Simulation summary

HSE06 hybrid DFT run on calcium tungsten oxide (I4₁/a, no. 88) finished: calculated direct gap Eg,dir = 5.827 eV
r2SCAN meta-GGA run on germanium(IV) sulfide (I4̄2d, no. 122), Ir dopant on a Ge site, with 10% iridium finished: cell length a = 5.723 Å, c = 8.896 Å, mean dopant-site bond length (CN = 4) = 2.232 Å, change in cell volume per atom = 0.202 %
r2SCAN+SOC run on L21 GaNi₂Zr, (110) face, slab thickness = 6.4 Å finished: surface energy σ = 1.68 J m-2
DFT (PBEsol) run on ScAl4N5 (I-4m2), neutral Al vacancy (site 1 of 2), 50-atom cell finished: total spin moment per cell = 3 μB, largest atomic spin magnetic moment = 0.548 μB
r2SCAN meta-GGA run on Bi₂NiO₆ (P4₂/mnm, no. 136) finished: density of states N(E) averaged over approximately EF ± 0.4 eV = 0.330 states/eV per atom, degree of spin polarisation around EF = -9.68 %, largest atomic spin magnetic moment = 1.623 μB
r2SCAN meta-GGA run on SnY₄Te₄ (C2/m, no. 12), (010) face, slab thickness = 4.3 Å finished: E_vac − E_CBM = 3.99 eV
DFT (PBEsol) run on Cu₃Ag₄ (C2/m, no. 12), (001) face, slab thickness = 15.1 Å finished: density of states N(E) averaged over approximately EF ± 0.2 eV = 0.312 states/eV per atom
PET-OMat-S (machine-learned potential) run on Ni₆PdFe₃ (P2₁/m, no. 11) finished: lowest zone-center optical phonon frequency (negative if imaginary) = 94.31 cm^-1
MACE-MPA-0 (machine-learned potential) run on NiCd3 (Pm-3m), (111) surface, 7.1 Å film finished: surface energy σ = 0.51 J m-2
HSE06 hybrid DFT run on LiLuSTe (P3m1), (11-20) surface, 12.2 Å film finished: E_vac − E_CBM = 2.78 eV
rev-vdW-DF2 run on Sn₃S₂Se₄ (C2/m, no. 12) finished: harmonic mean of the directional hole effective masses = 0.621 m0
MS-PBEl run on full-Heusler GaMnCo₂, Pd dopant on a Mn site, substitution level 1/8 (remark: doubtful: it includes the strain energy of another functional's geometry) finished: ΔE_sub = 0.92 eV